Calculated properties

According to HSE, a pair made of Ca incorporated on the La sublattice and Mg incorporated on the Al sublattice (CaLa–MgAl) in rhombohedral lanthanum aluminate (in its lowest form at each charge) (remark: rough, as the host's stress is far from linear; the pair may not be bound; not checked against measurements) has a pressure coefficient of the (0/-2) transition level relative to the valence band maximum of -6 meV/GPa and a ∂(E_CBM − ε(0/-2))/∂P of -3 meV/GPa.